{"formula": "CuCoCr2Te6", "sg": "R3m", "xc": "r2SCAN+rVV10", "net moment [μB/atom]": 0.55}
{"formula": "BiPtS3", "sg": "Pnma", "xc": "r2SCAN+rVV10", "net moment [μB/atom]": 0.00}
{"formula": "Fe4SI6", "sg": "C2", "xc": "r2SCAN+U+rVV10", "net moment [μB/atom]": 0.00}
{"formula": "AgCu2PO4", "sg": "Cmcm", "xc": "r2SCAN+rVV10", "net moment [μB/atom]": 0.00}
{"formula": "ZnRh2SiS6", "sg": "P-31c", "xc": "r2SCAN+rVV10", "net moment [μB/atom]": 0.00}
{"formula": "BaMnO3", "sg": "Pm-3m", "xc": "r2SCAN+U", "net moment [μB/atom]": 0.00}
{"formula": "SrCoSc2S6", "sg": "Cm", "xc": "r2SCAN", "remark": "the magnetic order is undecided", "net moment [μB/atom]": 0.05}
{"formula": "BaTiSe3", "sg": "Cmc21", "xc": "r2SCAN", "net moment [μB/atom]": 0.00}